Computed values

| Crystal | Case | Method | Remark | Core-level O 1s binding energy (from the vacuum level of the adsorbate-free surface, calibrated to one measured line) [eV] | Core-level O 1s binding-energy shift (relative to the substrate's own line) [eV] |
|---|---|---|---|---|---|
| α-cristobalite SiO2 (101) with silanol number α_OH = 4.9 nm⁻² (single silanols) | O atom (in C2H7O3Si; bonded to H and Si; accepting an H bond from O, donating an H bond to O) of the adsorbed product of the step O-Si(nPr)(OMe)2* + H2O → O-Si(OH)(OMe)2* + C3H8 (earlier: Si(nPr)(OMe)3 binds at O-H and loses OMe as MeOH), surface concentration Γ = 0.61 nm⁻² | PBEsol ΔSCF on r²SCAN+rVV10 geometries | its lab check passed, but had no case like this; the product may have lower forms | 538.50 | 0.55 |